Simulation summary

Au3In5Sn (space group Imm2) by DFT (PBEsol) -> near-Fermi-level density of states (DOS, window half-width ≈ 0.2 eV) 0.334 states/eV per atom, shear modulus (VRH average) 20.79 GPa, VRH-averaged elastic modulus E 56.85 GPa, polycrystalline Poisson's ratio ν (Hill average) 0.367, vL (polycrystal) 3.141 km s⁻¹, vt (polycrystal) 1.439 km s⁻¹
SrMgAu2Ge2 (11-20) (space group P-3m1), d_slab = 8.9 Å by DFT (PBEsol) (remark: doubtful) -> near-Fermi-level density of states (DOS, window half-width ≈ 0.2 eV) 0.476 states/eV per atom
Ru2Si, (010) film, about 8 Å thick, with W for the outermost Ru by DFT (PBEsol) -> near-Fermi-level density of states (DOS, window half-width ≈ 0.2 eV) 0.805 states/eV per atom
Zr4MnRh3 (110) (space group P4/mmm), d_slab = 4.6 Å by r2SCAN+rVV10 (remark: doubtful) -> near-Fermi-level density of states (DOS, window half-width ≈ 0.2 eV) 0.896 states/eV per atom